Calculated properties

Ga6P2AsSb3 in P3m1
functional: r2SCAN
lattice parameter a: 4.128 Å
c lattice constant: 20.21 Å
density: 5.124 g/cm³
⟨dNN⟩: 2.477 Å
d_min(Ga–first shell): 2.365 Å
maximum distance from Ga to its first-shell neighbors: 2.656 Å

Mn2CoZn in P4mm
functional: r2SCAN
lattice parameter a: 2.991 Å
c lattice constant: 6.016 Å
density: 7.225 g/cm³
⟨dNN⟩: 2.528 Å
d_min(Co–first shell): 2.460 Å
maximum distance from Co to its first-shell neighbors: 3.013 Å

Ba2Lu2O5 in P4/mmm, at 12 GPa
functional: r2SCAN
lattice parameter a: 4.221 Å
c lattice constant: 7.861 Å
density: 8.355 g/cm³
⟨dNN⟩: 2.242 Å
d_min(Ba–first shell): 2.686 Å
maximum distance from Ba to its first-shell neighbors: 3.098 Å

orthorhombic Si2Ge3C in Imm2, biaxially strained by +0.5% in the (001) plane
functional: r2SCAN
lattice parameter a: 3.699 Å
lattice parameter b: 11.17 Å
c lattice constant: 5.222 Å
density: 4.402 g/cm³
⟨dNN⟩: 2.145 Å
d_min(Ge–first shell): 2.003 Å